Compound	Case	Theory	Remark	E_vac − E_VBM [eV]
AlSe	two-dimensional crystal, +1.5% uniaxial strain along the shortest lattice vector, other dimensions fixed	HSE06@PBE	-	5.49
GaSe	two-dimensional crystal	PBE0@PBE	-	6.61
InS	two-dimensional crystal, in-plane strain: +0.8%, biaxial	PBE+D3	-	6.23
WSe₂	two-dimensional crystal, in-plane strain: -0.5%, biaxial	r²SCAN+rVV10	-	5.32
PbS	two-dimensional crystal, constrained to the SnS lattice	DFT (LDA)	doubtful	4.37
Sn₃Se₅S	two-dimensional crystal, in-plane strain: +2%, biaxial	DFT (LDA)	-	6.54
W3S4Se2	sheet	HSE06@PBE	doubtful	5.45
BeSiCTe	two-dimensional crystal	DFT (r2SCAN)	doubtful	4.94
Zr₂S₂SeTe	two-dimensional crystal	DFT (r2SCAN)	-	5.89
GeSnI₄	two-dimensional crystal	DFT-PBE	-	5.82
WMoO₆	two-dimensional crystal, in-plane strain: -2%, biaxial	DFT (r2SCAN)	doubtful	9.07
PtSSe	two-dimensional crystal, in-plane strain: +0.8%, biaxial	MS2	doubtful	5.84
InGaSe2	sheet, +1% biaxial strain in its plane	HSE06@PBE	-	6.21
Ge₄NH₄Cl	two-dimensional crystal	DFT-PBEsol	doubtful	4.63
PbTiCl₃I₃	two-dimensional crystal, in-plane strain: +0.8%, biaxial	HSEsol	-	7.07
PbSe	two-dimensional crystal	DFT (LDA)	-	4.58
HfSSe	two-dimensional crystal	HSE03	-	6.12
InGaTe₂	two-dimensional crystal	DFT-PBE	doubtful	5.41
Pb₂SSe	two-dimensional crystal	rSCAN	doubtful	4.53
ZnWO₄	two-dimensional crystal	DFT-PBEsol	-	7.65
In₂SeS	two-dimensional crystal, in-plane strain: +2%, biaxial	DFT-PBEsol	doubtful	6.16
Sn₃V₂O₈	two-dimensional crystal, in-plane strain: +2.4%, biaxial	HSEsol	-	6.35
Bi₂InSbSe₆	two-dimensional crystal	PBEsol+D3	doubtful	5.54
InSe	two-dimensional crystal	DFT-PBE	-	5.94